DFT results

## Cu5ZnP (P4/mmm)
r2SCAN, for its lowest face results
surface energy: 0.94 J/m²
work function: 5.12 eV